Calculated properties

| Compound | System | Functional | Remark | Surface-normal component of the infrared intensity per cell [km/mol] |
|---|---|---|---|---|
| amorphous SiO$_2$ slab bearing 4.1 OH per square nanometer of surface | band of the symmetric Si-Cl stretch of Cl bonded to Si (one mode per cell) at the reacting site after the step O-H* + Si2Cl6 → O-Si(SiCl3)Cl2* + HCl (SiCl3 = trichlorosilyl), cell area 1.5 nm² | rev-vdW-DF2 | not checked against measurements; one small patch, and a learned potential made the glass; the product may have lower forms; less sure, as it couples to atoms that were held | 23 |
| clean Si(111)-2×2 with adatoms | band of the rock of SiH3 bonded to Si (2 modes per cell) at the reacting site after the step SiH4(g) → SiH3* + H* (at an adatom and the nearest rest atom (bare Si and bare Si)), cell area 1.5 nm² | PBEsol | not checked against measurements; the product may have lower forms | 0.0 |